carbon [Fd-3m, No. 227], O_C-Be_C complex, charge -1, spin 1/2, about Cs symmetry, nucleus: C with 4 C at 1.53 to 1.55 Å, 2.32 Å from the atom with the most spin, mean of 2 alike
functional: PBEsol on HSE06 geometries
isotropic ¹³C hyperfine coupling constant: 40.7 MHz
b(¹³C) (where A∥ = a + 2b): 4.29 MHz
Voronoi atomic spin population ρ: 0.039 electrons

4H-carborundum [P6_3mc, No. 186], Ta_Si center, 4H polytype, charge 0, spin 1/2, on the quasi-cubic site of Si, about C1 symmetry, nucleus: C with 3 Si at 1.85 to 1.86 Å and 1 Ta at 2.08 Å, 2.08 Å from the atom with the most spin
functional: PBEsol on HSE06 geometries
remark: not fully relaxed
isotropic ¹³C hyperfine coupling constant: -3.08 MHz
b(¹³C) (where A∥ = a + 2b): 2.20 MHz
Voronoi atomic spin population ρ: 0.040 electrons